Relaxed structures from a DFT study of the reaction O-Zr(C5H5)(NMe2)2* + H2O2 → O-Zr(C5H5)(NMe2)(OOH)* + HNMe2 (co-reactant's ligand exchange; following O-H* + ZrCp(NMe2)3 → O-Zr(C5H5)(NMe2)2* + HNMe2; the grafted Zr is bonded to one O of the surface) on α-cristobalite SiO2(101) with 4.9 single silanols per nm²

They can include metastable forms, forms that only their symmetry keeps from distorting, and reference structures, such as a clean host or a free molecule. Many lattices were held, and may come from another functional. Learned potentials proposed many of the starting structures, and made any amorphous part.

A slab (9 C, 34 H, 2 N, 66 O, 32 Si and 1 Zr atoms), relaxed in r2SCAN+rVV10 with the first 40 atoms held:
144
Lattice="12.8567 0 0 -2.0524 12.6918 0 0 0 27.5" pbc="T T F"
H 7.08 2.814 6
H 3.353 5.987 6
H -0.375 9.16 6
H 8.755 12.333 6
H 1.73 0.184 6.474
H 10.859 3.357 6.474
H 7.132 6.53 6.474
H 3.405 9.703 6.474
O 5.86 1.102 7.332
O 2.133 4.275 7.332
O 11.262 7.448 7.332
O 7.535 10.621 7.332
Si 6.589 2.542 7.355
Si 2.862 5.715 7.355
Si -0.866 8.888 7.355
Si 8.264 12.061 7.355
Si 2.254 0.294 7.843
O 9.266 0.518 7.774
Si 11.383 3.467 7.843
O 5.539 3.691 7.774
Si 7.656 6.64 7.843
O 1.812 6.864 7.774
Si 3.929 9.813 7.843
O 10.942 10.037 7.774
O 0 2.816 7.898
O 9.129 5.989 7.898
O 5.402 9.162 7.898
O 1.675 12.335 7.898
Si 5.232 0.017 8.345
O 2.383 1.84 8.29
Si 1.505 3.19 8.345
O 11.512 5.013 8.29
Si 10.634 6.363 8.345
O 7.785 8.186 8.29
Si 6.907 9.536 8.345
O 4.058 11.358 8.29
O 7.806 2.577 8.414
O 4.078 5.75 8.414
O 0.351 8.923 8.414
O 9.48 12.096 8.414
Si 9.107 1.723 8.846
O 10.409 2.677 8.866
Si 5.375 4.885 8.851
O 6.675 5.847 8.866
Si 1.654 8.063 8.861
O 2.953 9.023 8.865
Si 10.779 11.24 8.856
O -0.771 12.19 8.867
O 1.549 3.904 9.782
O 10.671 7.016 9.818
O 6.918 10.175 9.826
O 5.195 0.619 9.851
O 8.913 1.166 10.349
O 5.189 4.233 10.32
O 1.502 7.485 10.368
O 10.563 10.703 10.367
O 0.144 2.179 11.115
Si 0.871 3.631 11.208
O 9.124 5.429 11.223
Si 9.976 6.806 11.25
Si 4.584 0.45 11.341
O 5.399 8.617 11.303
Si 6.241 10.003 11.276
O 1.747 11.732 11.448
O -0.203 4.796 11.537
O 9.004 8.057 11.559
O 5.286 11.263 11.585
O 3.575 1.663 11.69
Si 5.648 4.508 11.849
Si 9.42 1.441 11.861
Si 1.922 7.706 11.924
Si 11.047 10.922 11.899
O 5.778 6.104 12.05
O 10.896 0.835 12.086
O -0.36 10.272 12.134
O 9.546 3.016 12.199
O 7.125 3.926 12.155
Si 12.443 1.211 12.296
O 2.025 3.7 12.326
O 3.401 7.128 12.253
O 1.992 9.266 12.301
O -1.676 12.492 12.284
O 5.798 0.524 12.414
Si 8.662 4.357 12.356
O 11.122 6.781 12.393
Si 4.97 7.459 12.354
O 7.41 9.994 12.392
Si 1.172 10.644 12.509
Si -0.416 5.891 12.715
Si 8.738 9.144 12.728
O 8.387 0.694 12.849
Si 3.304 2.815 12.809
O 0.856 6.885 12.833
Si 5.08 12.366 12.758
O 4.601 3.802 12.857
O 9.987 10.16 12.869
O -0.189 2.034 13.691
O 8.906 5.032 13.825
O 5.403 7.933 13.862
H 0.744 2.093 13.972
H 6.359 8.069 14.003
O 1.326 11.179 14.017
H -0.512 4.178 14.138
H 9.823 4.995 14.137
O -0.759 5.115 14.108
O 8.369 8.353 14.114
O 2.836 2.253 14.229
H 8.75 7.472 14.233
O 4.918 11.567 14.152
H 3.985 10.264 14.474
H -0.909 12.5 14.779
H 2.986 1.447 14.867
O 3.343 9.71 15.007
H 4.414 11.964 14.964
H 5.08 1.472 15.173
H 4.687 8.442 15.278
H 6.816 1.366 15.5
C 1.269 0.271 15.76
H 0.768 1.245 15.753
C 5.817 1.172 15.919
O 4.248 9.04 15.929
Zr 1.818 11.328 15.955
N 2.689 0.43 16.077
H 1.493 8.2 16.284
N 3.622 12.448 16.274
H -0.799 9.61 16.386
H -1.321 12.351 16.499
H 5.707 1.827 16.794
C 1.289 9.044 16.93
H 5.634 12.349 16.93
H 2.564 2.328 17.006
C 0.089 9.789 16.98
C 2.819 1.287 17.254
C 4.623 12.101 17.285
H 4.606 11.032 17.498
H 3.839 1.272 17.641
C 2.201 9.623 17.845
C 0.266 10.829 17.926
H 3.207 9.279 18.02
H 2.148 0.972 18.067
H -0.474 11.563 18.205
H 4.455 12.657 18.219
C 1.569 10.725 18.46
H 2.007 11.381 19.2

A slab (9 C, 34 H, 2 N, 66 O, 32 Si and 1 Zr atoms), relaxed in r2SCAN+rVV10 with the first 40 atoms held:
144
Lattice="12.8567 0 0 -2.0524 12.6918 0 0 0 27.5" pbc="T T F"
H 7.08 2.814 6
H 3.353 5.987 6
H -0.375 9.16 6
H 8.755 12.333 6
H 1.73 0.184 6.474
H 10.859 3.357 6.474
H 7.132 6.53 6.474
H 3.405 9.703 6.474
O 5.86 1.102 7.332
O 2.133 4.275 7.332
O 11.262 7.448 7.332
O 7.535 10.621 7.332
Si 6.589 2.542 7.355
Si 2.862 5.715 7.355
Si -0.866 8.888 7.355
Si 8.264 12.061 7.355
Si 2.254 0.294 7.843
O 9.266 0.518 7.774
Si 11.383 3.467 7.843
O 5.539 3.691 7.774
Si 7.656 6.64 7.843
O 1.812 6.864 7.774
Si 3.929 9.813 7.843
O 10.942 10.037 7.774
O 0 2.816 7.898
O 9.129 5.989 7.898
O 5.402 9.162 7.898
O 1.675 12.335 7.898
Si 5.232 0.017 8.345
O 2.383 1.84 8.29
Si 1.505 3.19 8.345
O 11.512 5.013 8.29
Si 10.634 6.363 8.345
O 7.785 8.186 8.29
Si 6.907 9.536 8.345
O 4.058 11.358 8.29
O 7.806 2.577 8.414
O 4.078 5.75 8.414
O 0.351 8.923 8.414
O 9.48 12.096 8.414
Si 9.107 1.721 8.85
O 10.409 2.677 8.865
Si 5.377 4.889 8.851
O 6.678 5.848 8.867
Si 1.653 8.065 8.858
O 2.955 9.021 8.866
Si 10.774 11.239 8.85
O -0.772 12.186 8.869
O 5.249 0.633 9.84
O 1.552 3.85 9.813
O 10.675 7.012 9.821
O 6.91 10.168 9.829
O 8.924 1.156 10.349
O 5.19 4.281 10.337
O 10.502 10.687 10.345
O 1.489 7.486 10.362
O 0.149 2.119 11.179
Si 0.889 3.561 11.246
O 9.183 5.363 11.209
Si 4.619 0.388 11.308
Si 9.998 6.762 11.256
O 5.46 8.563 11.32
Si 6.263 9.974 11.293
O 1.778 11.668 11.305
O 3.596 1.598 11.647
O -0.171 4.735 11.585
O 8.997 7.978 11.598
O 5.281 11.201 11.635
Si 9.423 1.392 11.871
Si 5.674 4.508 11.865
Si 1.93 7.694 11.91
Si 11.05 10.857 11.856
O -0.345 10.199 11.952
O 10.896 0.77 12.093
O 7.151 3.909 12.124
O 9.565 2.964 12.228
O 5.79 6.086 12.181
O 3.407 7.106 12.208
Si 12.445 1.121 12.334
O 1.993 9.247 12.323
O -1.663 12.41 12.291
O 5.779 0.43 12.431
O 2.041 3.6 12.378
Si 8.692 4.315 12.351
O 11.156 6.743 12.39
Si 4.966 7.455 12.392
O 7.457 9.974 12.386
Si 1.157 10.634 12.395
Si -0.388 5.857 12.733
Si 8.757 9.094 12.747
O 8.38 0.654 12.844
Si 3.362 2.741 12.768
O 4.63 3.747 12.84
O 0.884 6.852 12.826
Si 5.083 12.309 12.817
O 10.045 10.071 12.863
O -0.192 1.871 13.772
O 8.914 5.011 13.813
O 5.267 7.998 13.909
O 1.178 11.299 13.852
H 0.728 1.869 14.083
H 9.822 4.968 14.149
O -0.725 5.117 14.147
H 6.202 8.17 14.113
H -0.537 8.787 14.078
O 2.976 2.103 14.212
H -0.46 4.189 14.214
O 8.389 8.354 14.156
H 8.734 7.461 14.284
O 5 11.655 14.276
H 3.34 1.265 14.537
H 4.278 11.014 14.506
C -0.293 8.891 15.126
O 3.126 10.016 15.15
H 4.34 8.583 15.244
H -0.971 12.392 15.237
H 1.492 7.584 15.37
C 0.759 8.246 15.809
H 10.996 10.306 15.832
Zr 1.305 10.772 15.802
H 1.238 1.309 15.941
O 3.854 9.052 15.96
C 1.388 0.239 16.14
C -0.991 9.703 16.055
N 0.731 12.674 16.482
H 4.478 11.521 16.594
H 3.121 1.998 16.989
H -1.355 12.658 16.955
C 0.727 8.674 17.154
C -0.359 9.574 17.311
C 3.227 0.99 17.42
H 3.141 9.861 17.599
C 4.081 11.619 17.602
H 4.275 0.858 17.681
N 2.84 10.826 17.742
H 3.879 12.67 17.805
H 1.406 8.345 17.929
H -0.663 10.07 18.224
H 4.837 11.275 18.317
H 2.636 0.979 18.352
C 2.313 10.944 19.11
H 1.477 10.261 19.255
H 1.96 11.962 19.28
H 3.089 10.719 19.853

A slab (9 C, 34 H, 2 N, 66 O, 32 Si and 1 Zr atoms), relaxed in r2SCAN+rVV10 with the first 40 atoms held:
144
Lattice="12.8567 0 0 -2.0524 12.6918 0 0 0 27.5" pbc="T T F"
H 7.08 2.814 6
H 3.353 5.987 6
H -0.375 9.16 6
H 8.755 12.333 6
H 1.73 0.184 6.474
H 10.859 3.357 6.474
H 7.132 6.53 6.474
H 3.405 9.703 6.474
O 5.86 1.102 7.332
O 2.133 4.275 7.332
O 11.262 7.448 7.332
O 7.535 10.621 7.332
Si 6.589 2.542 7.355
Si 2.862 5.715 7.355
Si -0.866 8.888 7.355
Si 8.264 12.061 7.355
Si 2.254 0.294 7.843
O 9.266 0.518 7.774
Si 11.383 3.467 7.843
O 5.539 3.691 7.774
Si 7.656 6.64 7.843
O 1.812 6.864 7.774
Si 3.929 9.813 7.843
O 10.942 10.037 7.774
O 0 2.816 7.898
O 9.129 5.989 7.898
O 5.402 9.162 7.898
O 1.675 12.335 7.898
Si 5.232 0.017 8.345
O 2.383 1.84 8.29
Si 1.505 3.19 8.345
O 11.512 5.013 8.29
Si 10.634 6.363 8.345
O 7.785 8.186 8.29
Si 6.907 9.536 8.345
O 4.058 11.358 8.29
O 7.806 2.577 8.414
O 4.078 5.75 8.414
O 0.351 8.923 8.414
O 9.48 12.096 8.414
Si 9.109 1.724 8.844
O 10.409 2.679 8.865
Si 5.376 4.888 8.853
O 6.677 5.849 8.865
Si 1.653 8.064 8.86
O 2.955 9.022 8.864
Si 10.777 11.239 8.852
O -0.772 12.189 8.867
O 1.553 3.879 9.798
O 10.658 7.018 9.818
O 6.905 10.16 9.836
O 5.225 0.605 9.852
O 8.937 1.152 10.343
O 5.191 4.27 10.336
O 10.531 10.688 10.35
O 1.495 7.483 10.361
O 0.145 2.158 11.145
Si 0.873 3.607 11.226
O 9.12 5.419 11.217
Si 4.581 0.403 11.321
Si 9.966 6.799 11.252
O 5.407 8.595 11.337
Si 6.24 9.983 11.292
O 1.742 11.695 11.416
O 3.58 1.637 11.626
O -0.198 4.772 11.552
O 8.985 8.038 11.582
O 5.283 11.244 11.614
Si 9.453 1.438 11.851
Si 5.656 4.516 11.869
Si 1.912 7.702 11.915
Si 11.056 10.889 11.87
O -0.36 10.211 12.042
O 10.915 0.82 12.112
O 5.773 6.102 12.147
O 9.562 3.012 12.177
O 7.131 3.919 12.151
O 3.386 7.107 12.235
Si 12.473 1.169 12.322
O 1.988 9.252 12.315
O -1.649 12.455 12.256
O 5.772 0.481 12.427
O 2.027 3.656 12.357
Si 8.671 4.348 12.355
O 11.118 6.767 12.389
Si 4.944 7.46 12.403
O 7.409 9.994 12.413
Si 1.146 10.63 12.509
Si -0.423 5.876 12.72
Si 8.739 9.136 12.745
Si 5.088 12.39 12.743
O 8.404 0.695 12.83
Si 3.326 2.771 12.754
O 4.603 3.766 12.846
O 0.852 6.863 12.813
O 9.999 10.14 12.855
O -0.141 1.953 13.735
O 8.919 5.006 13.825
O 5.297 7.976 13.918
O 1.21 11.207 13.987
H 0.768 1.924 14.08
H 9.833 4.965 14.147
O -0.784 5.117 14.114
H 6.249 8.029 14.111
O 2.914 2.086 14.175
H -0.453 4.214 14.221
O 8.379 8.391 14.154
O 4.893 11.728 14.226
H 3.151 1.168 14.365
H 8.824 7.557 14.35
H -0.75 8.508 14.438
H 3.641 10.67 14.68
H 5.675 11.426 14.698
H -1.657 11.325 14.828
H 1.714 7.644 15.097
O 3.139 9.924 15.086
H 12.805 0.267 15.341
C -0.302 8.538 15.424
H 4.535 8.72 15.382
C -1.719 11.993 15.693
C 0.992 8.078 15.773
O 4.142 9.383 15.989
Zr 0.987 10.634 16.019
H 2.61 12.617 15.955
H 10.366 11.58 16.37
N -0.438 12.119 16.354
C -0.907 9.057 16.596
H 10.959 9.481 16.663
H 4.015 12.179 16.934
C 2.934 12.385 16.986
C 1.195 8.336 17.144
H 1.196 1.335 17.163
C 1.505 0.326 17.482
N 2.194 11.266 17.53
H 4.838 0.618 17.566
H 2.106 8.137 17.691
C 0.02 8.939 17.655
H 2.46 0.41 18.004
H -1.301 12.672 18.212
H -0.141 9.27 18.672
H 3.724 10.603 18.821
C 2.662 10.896 18.84
H 2.085 10.057 19.231
H 2.566 11.732 19.552

A slab (9 C, 34 H, 2 N, 66 O, 32 Si and 1 Zr atoms), relaxed in r2SCAN+rVV10 with the first 40 atoms held:
144
Lattice="12.8567 0 0 -2.0524 12.6918 0 0 0 27.5" pbc="T T F"
H 7.08 2.814 6
H 3.353 5.987 6
H -0.375 9.16 6
H 8.755 12.333 6
H 1.73 0.184 6.474
H 10.859 3.357 6.474
H 7.132 6.53 6.474
H 3.405 9.703 6.474
O 5.86 1.102 7.332
O 2.133 4.275 7.332
O 11.262 7.448 7.332
O 7.535 10.621 7.332
Si 6.589 2.542 7.355
Si 2.862 5.715 7.355
Si -0.866 8.888 7.355
Si 8.264 12.061 7.355
Si 2.254 0.294 7.843
O 9.266 0.518 7.774
Si 11.383 3.467 7.843
O 5.539 3.691 7.774
Si 7.656 6.64 7.843
O 1.812 6.864 7.774
Si 3.929 9.813 7.843
O 10.942 10.037 7.774
O 0 2.816 7.898
O 9.129 5.989 7.898
O 5.402 9.162 7.898
O 1.675 12.335 7.898
Si 5.232 0.017 8.345
O 2.383 1.84 8.29
Si 1.505 3.19 8.345
O 11.512 5.013 8.29
Si 10.634 6.363 8.345
O 7.785 8.186 8.29
Si 6.907 9.536 8.345
O 4.058 11.358 8.29
O 7.806 2.577 8.414
O 4.078 5.75 8.414
O 0.351 8.923 8.414
O 9.48 12.096 8.414
Si 10.775 11.239 8.843
Si 9.108 1.718 8.854
O 10.408 2.677 8.866
Si 5.379 4.893 8.854
O 6.681 5.849 8.865
Si 1.651 8.066 8.858
O 2.954 9.022 8.866
O -0.773 12.188 8.869
O 5.236 0.617 9.842
O 1.541 3.831 9.825
O 10.665 7.006 9.825
O 6.92 10.203 9.815
O 10.507 10.655 10.321
O 8.944 1.139 10.356
O 5.2 4.317 10.353
O 1.474 7.493 10.361
O 0.136 2.132 11.242
O 9.241 5.32 11.238
O 5.485 8.512 11.191
Si 4.605 0.415 11.314
Si 0.892 3.565 11.273
Si 10.011 6.743 11.271
Si 6.264 9.93 11.257
O 1.762 11.702 11.394
O 3.618 1.654 11.623
O -0.149 4.755 11.612
O 8.981 7.934 11.625
O 5.238 11.116 11.649
Si 11.069 10.825 11.824
Si 9.445 1.347 11.886
Si 5.694 4.538 11.882
Si 1.951 7.702 11.898
O -0.329 10.157 11.922
O 10.918 0.739 12.134
O 7.164 3.919 12.122
O 3.431 7.101 12.141
O 5.819 6.108 12.239
O -1.628 12.38 12.236
O 9.548 2.911 12.266
Si 4.982 7.483 12.347
O 2.041 9.253 12.318
O 5.815 0.477 12.392
Si 12.475 1.081 12.37
O 2.043 3.606 12.408
Si 8.711 4.287 12.378
O 11.18 6.766 12.393
O 7.438 9.942 12.369
Si 1.149 10.609 12.438
Si -0.363 5.889 12.75
Si 8.751 9.082 12.745
O 8.405 0.554 12.839
Si 3.382 2.769 12.778
O 4.643 3.781 12.849
O 0.914 6.88 12.843
O 10.036 10.063 12.816
Si 5.063 12.283 12.757
O -0.126 1.733 13.845
O 8.929 4.968 13.842
O 5.237 8.2 13.79
O 1.137 11.166 13.926
H -0.701 8.847 14.025
H 0.803 1.747 14.125
H 6.157 8.203 14.098
O 3.047 2.075 14.203
H 9.834 4.931 14.185
O -0.708 5.186 14.18
O 8.377 8.413 14.183
O 4.786 11.629 14.235
H -0.326 4.316 14.346
H 4.698 10.667 14.292
H 8.836 7.606 14.44
H 3.667 1.406 14.556
H 3.396 12.35 15.003
C -0.698 9.104 15.074
H 10.866 10.925 15.142
H 2.652 7.889 15.302
O 4.595 0.012 15.367
C -1.374 10.204 15.663
Zr 1.088 10.761 15.932
H 0.586 7.531 15.959
H 1.916 0.85 16.074
H 4.209 8.168 16.064
C -0.012 8.419 16.092
C 3.129 8.305 16.191
N 2.807 9.711 16.351
O 5.033 0.797 16.519
H 4.763 10.296 16.914
H 4.277 0.425 17.122
H 2.819 7.71 17.067
C -1.12 10.172 17.053
C 1.955 0.65 17.15
C -0.26 9.085 17.319
C 3.729 10.336 17.291
N 0.876 12.297 17.442
H 0.94 0.38 17.481
H 3.497 11.392 17.453
H 2.222 1.599 17.639
H -1.514 10.867 17.781
H 0.134 8.801 18.286
H 3.72 9.828 18.269
C 0.883 11.961 18.855
H 1.563 11.126 19.05
H -0.114 11.68 19.23
H 3.281 0.121 19.462

A slab (9 C, 34 H, 2 N, 66 O, 32 Si and 1 Zr atoms), relaxed in r2SCAN+rVV10 with the first 40 atoms held:
144
Lattice="12.8567 0 0 -2.0524 12.6918 0 0 0 27.5" pbc="T T F"
H 7.08 2.814 6
H 3.353 5.987 6
H -0.375 9.16 6
H 8.755 12.333 6
H 1.73 0.184 6.474
H 10.859 3.357 6.474
H 7.132 6.53 6.474
H 3.405 9.703 6.474
O 5.86 1.102 7.332
O 2.133 4.275 7.332
O 11.262 7.448 7.332
O 7.535 10.621 7.332
Si 6.589 2.542 7.355
Si 2.862 5.715 7.355
Si -0.866 8.888 7.355
Si 8.264 12.061 7.355
Si 2.254 0.294 7.843
O 9.266 0.518 7.774
Si 11.383 3.467 7.843
O 5.539 3.691 7.774
Si 7.656 6.64 7.843
O 1.812 6.864 7.774
Si 3.929 9.813 7.843
O 10.942 10.037 7.774
O 0 2.816 7.898
O 9.129 5.989 7.898
O 5.402 9.162 7.898
O 1.675 12.335 7.898
Si 5.232 0.017 8.345
O 2.383 1.84 8.29
Si 1.505 3.19 8.345
O 11.512 5.013 8.29
Si 10.634 6.363 8.345
O 7.785 8.186 8.29
Si 6.907 9.536 8.345
O 4.058 11.358 8.29
O 7.806 2.577 8.414
O 4.078 5.75 8.414
O 0.351 8.923 8.414
O 9.48 12.096 8.414
Si 9.108 1.719 8.852
O 10.409 2.676 8.866
Si 5.379 4.893 8.854
O 6.68 5.849 8.865
Si 1.65 8.066 8.854
O 2.954 9.02 8.867
Si 10.777 11.239 8.851
O -0.771 12.188 8.868
O 5.228 0.613 9.843
O 1.556 3.846 9.814
O 10.665 7.006 9.824
O 6.918 10.19 9.823
O 1.457 7.484 10.349
O 10.531 10.683 10.346
O 8.933 1.14 10.352
O 5.203 4.315 10.354
O 0.193 2.094 11.197
O 9.232 5.325 11.234
O 5.511 8.504 11.24
Si 4.632 0.398 11.326
Si 0.902 3.55 11.251
Si 10.02 6.739 11.273
Si 6.289 9.923 11.282
O 1.831 11.666 11.441
O 3.614 1.612 11.649
O -0.179 4.701 11.588
O 9.006 7.939 11.64
O 5.264 11.108 11.683
Si 9.462 1.352 11.871
Si 5.703 4.525 11.883
Si 1.95 7.653 11.883
O -0.298 10.182 11.949
Si 11.095 10.838 11.855
O 10.94 0.745 12.079
O 7.172 3.902 12.119
O 3.437 7.054 12.081
Si 12.488 1.094 12.349
O 9.567 2.916 12.252
O 5.83 6.091 12.258
O 2.038 9.194 12.338
O -1.614 12.388 12.301
O 5.864 0.503 12.374
O 2.059 3.616 12.38
Si 8.718 4.284 12.372
O 11.196 6.739 12.387
Si 4.971 7.455 12.359
O 7.474 9.944 12.382
Si 1.193 10.577 12.476
Si -0.367 5.83 12.737
O 8.447 0.557 12.845
Si 3.379 2.762 12.767
O 4.654 3.757 12.848
O 0.933 6.79 12.809
Si 8.783 9.081 12.767
O 10.074 10.056 12.846
Si 5.096 12.296 12.768
O -0.168 1.831 13.795
O 8.933 4.957 13.84
O 5.134 8.138 13.83
H -0.583 8.705 13.937
O 1.214 11.117 13.974
H 0.737 1.817 14.146
O 3.042 2.094 14.209
H -0.426 4.182 14.246
H 9.838 4.923 14.182
O -0.717 5.099 14.151
H 6.033 8.158 14.19
O 8.422 8.411 14.206
O 4.804 11.7 14.264
H 3.5 1.252 14.434
H 8.869 7.591 14.446
H 4.642 10.754 14.37
H 3.371 12.537 14.906
C -0.404 8.737 15.002
H 1.427 7.498 15.241
O 4.605 0.242 15.293
H -0.766 12.675 15.296
C 0.66 8.113 15.69
H 10.783 10.023 15.72
H 4.764 2.059 15.774
C -1.194 9.432 15.944
H 3.389 8.266 16.034
Zr 1.069 10.635 15.972
O 5.163 1.265 16.168
C 1.27 0.218 16.37
H 1.421 1.306 16.467
H 4.798 9.221 16.492
C 3.747 9.008 16.747
N 2.954 10.216 16.706
H -1.8 12.681 16.733
C 0.521 8.416 17.068
N 0.236 12.159 17.067
C -0.627 9.224 17.226
H 4.514 11.556 17.231
C 3.528 11.222 17.591
H 2.895 12.109 17.659
H 3.755 8.557 17.754
H 1.182 8.086 17.859
H -0.999 9.63 18.157
C 0.164 12.308 18.498
H 3.665 10.819 18.608
H 2.441 0.65 18.806
H -0.837 12.059 18.893
H 0.89 11.656 18.994

A slab (9 C, 34 H, 2 N, 66 O, 32 Si and 1 Zr atoms), relaxed in r2SCAN+rVV10 with the first 40 atoms held:
144
Lattice="12.8567 0 0 -2.0524 12.6918 0 0 0 27.5" pbc="T T F"
H 7.08 2.814 6
H 3.353 5.987 6
H -0.375 9.16 6
H 8.755 12.333 6
H 1.73 0.184 6.474
H 10.859 3.357 6.474
H 7.132 6.53 6.474
H 3.405 9.703 6.474
O 5.86 1.102 7.332
O 2.133 4.275 7.332
O 11.262 7.448 7.332
O 7.535 10.621 7.332
Si 6.589 2.542 7.355
Si 2.862 5.715 7.355
Si -0.866 8.888 7.355
Si 8.264 12.061 7.355
Si 2.254 0.294 7.843
O 9.266 0.518 7.774
Si 11.383 3.467 7.843
O 5.539 3.691 7.774
Si 7.656 6.64 7.843
O 1.812 6.864 7.774
Si 3.929 9.813 7.843
O 10.942 10.037 7.774
O 0 2.816 7.898
O 9.129 5.989 7.898
O 5.402 9.162 7.898
O 1.675 12.335 7.898
Si 5.232 0.017 8.345
O 2.383 1.84 8.29
Si 1.505 3.19 8.345
O 11.512 5.013 8.29
Si 10.634 6.363 8.345
O 7.785 8.186 8.29
Si 6.907 9.536 8.345
O 4.058 11.358 8.29
O 7.806 2.577 8.414
O 4.078 5.75 8.414
O 0.351 8.923 8.414
O 9.48 12.096 8.414
Si 1.651 8.065 8.849
Si 10.775 11.236 8.842
Si 9.111 1.721 8.853
O 10.408 2.681 8.865
Si 5.376 4.89 8.866
O 6.68 5.846 8.864
O 2.954 9.021 8.866
O -0.775 12.187 8.869
O 5.217 0.633 9.847
O 1.501 3.891 9.789
O 10.67 7.003 9.825
O 6.965 10.173 9.822
O 1.456 7.488 10.345
O 10.526 10.619 10.313
O 8.966 1.144 10.357
O 5.194 4.334 10.377
O 0.144 2.19 11.218
O 9.194 5.347 11.23
O 5.499 8.503 11.218
Si 4.599 0.432 11.333
Si 0.881 3.642 11.251
Si 10.001 6.752 11.265
Si 6.287 9.919 11.254
O 1.739 11.717 11.35
O -0.175 4.809 11.622
O 8.984 7.966 11.594
O 5.272 11.134 11.563
O 3.611 1.641 11.722
Si 11.066 10.83 11.818
Si 9.451 1.373 11.888
Si 5.657 4.525 11.925
Si 1.938 7.7 11.873
O -0.334 10.163 11.984
O 3.414 7.092 12.11
O -1.629 12.4 12.149
O 10.934 0.793 12.17
O 7.142 3.929 12.159
Si 12.506 1.117 12.329
O 9.53 2.939 12.264
O 2.09 3.725 12.299
O 5.79 6.1 12.301
O 2.069 9.263 12.262
O 5.811 0.408 12.416
Si 8.69 4.311 12.378
O 11.138 6.764 12.413
Si 4.955 7.476 12.355
O 7.431 9.932 12.401
Si 1.174 10.605 12.379
Si 8.764 9.081 12.745
Si 5.097 12.247 12.728
O 8.404 0.571 12.824
Si -0.378 5.927 12.786
O 0.894 6.934 12.839
O 10.026 10.096 12.831
Si 3.308 2.788 12.854
O 4.632 3.753 12.904
O 0.027 1.71 13.8
O 8.937 5.004 13.839
O 5.138 8.216 13.81
H 1.004 1.836 13.926
O 1.248 11.16 13.891
H 4.924 10.513 14.094
O 2.795 2.198 14.241
H 9.846 4.947 14.171
O -0.681 5.275 14.23
H 6.035 8.185 14.173
O 8.466 8.357 14.178
O 4.948 11.478 14.16
H 8.767 7.443 14.265
H 0.04 4.781 14.696
H 10.72 11.63 14.863
H -0.695 12.627 15.026
H 1.883 3.298 15.089
H 3.022 8.816 15.11
H 5.641 0.481 15.281
H 3.345 1.21 15.366
H -0.118 2.525 15.508
O 1.209 3.881 15.563
C -1.428 12.031 15.599
Zr 1.151 11.215 15.851
H 5.347 2.08 15.999
C 2.7 9.28 16.033
C 5.201 1.002 16.133
H 0.102 0.055 16.249
N 3.756 0.7 16.214
O 0.39 2.898 16.256
H 10.427 9.683 16.299
H 4.232 10.867 16.344
N -0.776 10.976 16.363
H 0.845 8.152 16.542
C 3.346 10.353 16.691
C 1.553 8.931 16.792
H 5.707 0.68 17.045
C 11.134 10.11 17.024
H 2.061 1.209 17.373
C 3.142 1.35 17.389
H 3.336 2.429 17.367
H -1.211 9.29 17.526
H 10.546 10.663 17.77
C 1.501 9.783 17.923
C 2.603 10.663 17.858
H 3.557 0.932 18.31
H 2.841 11.438 18.575
H 0.739 9.779 18.689
